At the PBEsol+SOC + Landauer transport level, C at the grain boundary of a Σ7 (321)[-111] symmetric tilt bicrystal of bcc W (interstitial, 5.32 solute atoms per nm²) (remark: the same calculation in r2SCAN missed its lab check on pure metals' clean boundaries; the solute changed the boundary's structure; may not be converged) shows a RA_doped − RA_clean of 0.57 fΩ m², an area-normalized resistance of 1.85 fΩ m², a mean electron reflectivity of 58.9 % and a specific Landauer conductance (per unit area) of 0.3188 ×10¹⁵ S/m².
According to r2SCAN on r2SCAN+rVV10 geometries, reacted H2Se (split into Se (on Ru) and 2 × H (on Ru)) on bare (0001)-oriented ruthenium surface (coverage 0.99 per nm²) (remark: other products may be lower) has a WF after adsorption of 5.02 eV.